With GGA-PBEsol, we obtain for CsLiH4N2 [Pm] an effective mass of electrons of 0.44 m_0.